| Compound | Symmetry | Case | Theory | Remark | Result |
|---|---|---|---|---|---|
| sulfur mononitride | P21/c | - | M06-SX | doubtful: a label or description may not fit the structure that was computed | computed smallest direct gap 4.173 eV |
| B5N3PAs | Imm2 | +1.5% shear strain between [001] and [100] | r²SCAN+SOC | - | energy relative to the unstrained cell 1.450 meV/atom; shear stress 3.720 GPa |
| HfSr2Se4 | I4/mmm | - | MACE-MPA-0 (machine-learned potential) | - | volume 29.7 Å³ per atom |
| Ta2SiC | Imm2 | on the lattice of W2SiC | OFR2 | - | density of states within about 0.2 eV of the Fermi level 0.312 states/eV per atom; mean Fermi velocity 3.451 10⁵ m/s |
| Ca2Ge3O8 | C2/m | - | DFT (PBEsol) | - | static dielectric constant 10.8 |
| Ru2Mo2CN | Imm2 | - | r²SCAN+SOC | - | density of states within about 0.2 eV of the Fermi level 0.648 states/eV per atom |
| AlCuCoW | P4mm | - | DFT (PBEsol) | without LO-TO splitting | highest zone-center phonon frequency 374 cm⁻¹ |
| ordered BeS0.8Te0.2 | I-4m2 | - | SevenNet-0 (machine-learned potential) | - | lowest optical phonon at the zone centre (negative if imaginary) 83.11 cm⁻¹ |